Computed values

## α-cristobalite SiO2(101) with 4.9 single silanols per nm², band of the torsion of OH bonded to Si (mixed with the bend of OH bonded to Hf; the lower in wavenumber of 2 such; one mode per cell) at the reacting site after the step Hf-O-H* + InMe3 → Hf-O-InMe2* + CH4 (earlier: HfCl4 binds at O-H and loses Cl as HCl, then H2O replaces the grafted group's Cl with OH, releasing HCl (three times)), 1.6 nm² cell
DFT (PBEsol) results
remark: not checked against measurements; noisy force constants; the product may have lower forms
I$_{IR}$ per cell (E ⊥ surface): 13 km/mol